crystal  space group  method  volume [Å³ per atom]
orthorhombic Ba3CaTe2Se2  Imm2  DFT-HSE06  37
tetragonal CsRb3Pd2H8  P-4  DFT-r2SCAN  22
rhombohedral InSbTe2  R-3m  DFT-PBEsol  31
Mn4Pd8MgInBi2  C2/m  HISS  17